DFT results

- TiCo4Ga in F-43m, with the lattice vectors of LuCo4Ga: PBEsol+DMFT maximum dynamically screened moment of a d shell in the paramagnetic state 0.521 μB, largest instantaneous d-electron local moment 1.628 μB, QP mass enhancement 1.834
- TaZrVN3 in P-6: PBEsol+DMFT maximum dynamically screened moment of a d shell in the paramagnetic state 0.209 μB, largest instantaneous d-electron local moment 1.716 μB, QP mass enhancement 1.181
- ordered W0.75Mo0.25 in Pm-3n: PBEsol+DMFT maximum dynamically screened moment of a d shell in the paramagnetic state 0.019 μB, largest instantaneous d-electron local moment 1.744 μB, QP mass enhancement 1.027
- Fe3MoAl2 in P3m1: PBEsol+DMFT maximum dynamically screened moment of a d shell in the paramagnetic state 1.900 μB, largest instantaneous d-electron local moment 2.356 μB
- MgZr2Rh in P4mm, at 4.5 GPa: PBEsol+DMFT maximum dynamically screened moment of a d shell in the paramagnetic state 0.029 μB, largest instantaneous d-electron local moment 1.126 μB, QP mass enhancement 1.015
- BaCuO2 in Cmmm: PBEsol+DMFT maximum dynamically screened moment of a d shell in the paramagnetic state 0.099 μB, largest instantaneous d-electron local moment 0.673 μB, QP mass enhancement 1.226
- HfZrPt4Ni2 in I4/mmm: PBEsol+DMFT maximum dynamically screened moment of a d shell in the paramagnetic state 0.036 μB, largest instantaneous d-electron local moment 1.011 μB, QP mass enhancement 1.157
- Ag2CrInO4 in C2/m: PBEsol+DMFT (remark: not the ground state) maximum dynamically screened moment of a d shell in the paramagnetic state 2.948 μB, largest instantaneous d-electron local moment 3.081 μB
- Nb2WMo in P4mm: PBEsol+DMFT maximum dynamically screened moment of a d shell in the paramagnetic state 0.086 μB, largest instantaneous d-electron local moment 1.735 μB, QP mass enhancement 1.069
- La2Pd2O3N in Fmmm, with the lattice vectors of La2Ni2O3N: PBEsol+DMFT maximum dynamically screened moment of a d shell in the paramagnetic state 0.081 μB, largest instantaneous d-electron local moment 0.939 μB, QP mass enhancement 1.159
- Zr2RuGe in P2_1/m: PBEsol+DMFT maximum dynamically screened moment of a d shell in the paramagnetic state 0.015 μB, largest instantaneous d-electron local moment 1.502 μB, QP mass enhancement 1.035
- Cu2Ti in Cmcm: PBEsol+DMFT maximum dynamically screened moment of a d shell in the paramagnetic state 0.318 μB, largest instantaneous d-electron local moment 1.693 μB, QP mass enhancement 1.371